Re1 W3 in P2/m
functional: EAM (force field)
G_VRH: 206.8 GPa
VRH Young's modulus: 537.0 GPa
Poisson's ratio from the Hill-averaged bulk and shear moduli: 0.298
polycrystalline longitudinal sound velocity: 5.954 km/s
aggregate shear-wave velocity VS: 3.194 km/s
elastic Debye temperature θD: 429.6 K
experiment: W0.75Re0.25 (alloy, A2 (bcc), Im-3m): Debye temperature 351 K (calorimetric, low-temperature limit)

Au1 Bi2 Cu1 Sn6 in C2
functional: MACE-MPA-0 (machine-learned potential)
G_VRH: 7.64 GPa
VRH Young's modulus: 21.72 GPa
Poisson's ratio from the Hill-averaged bulk and shear moduli: 0.422
polycrystalline longitudinal sound velocity: 2.552 km/s
aggregate shear-wave velocity VS: 0.938 km/s
elastic Debye temperature θD: 106.2 K

In2 P1 Sb1 in P3m1
functional: PBE+D3
remark: doubtful
G_VRH: 21.29 GPa
VRH Young's modulus: 55.56 GPa
C11: 75.69 GPa
C12: 38.28 GPa
C13: 24.70 GPa
C33: 101.3 GPa

Pb2SeTe in R-3m
functional: DFT (PBE)
G_VRH: 25.57 GPa
VRH Young's modulus: 63.93 GPa
C11: 75.07 GPa
C12: 21.09 GPa
C13: 32.07 GPa
C33: 62.95 GPa